1. amorphous Si3N4, surface groups: 4.3 NH2/nm² + 4.3 NH/nm², reaction [C2H3O2]* + MoO2Br2 → Br* + [C2H3O2]MoO2Br at a full inhibitor layer of acetic acid (bound by AcOH + NH2* → C2H3O2* + NH3; 4.3 per nm²), less one molecule per cell,, 10 Pa gas pressure, 1.16 nm² cell: transition-state theory on optB88-vdW//r²SCAN+rVV10 (remark: not checked against measurements; from a constrained structure, not a true saddle; its edge-sharing tetrahedra may be unusually reactive; one patch of a glass that a learned potential made; the slab has a lower form; with estimated vibrations) common logarithm of the forward reaction rate coefficient (per second, from the adsorbed state) at 400 °C -2.2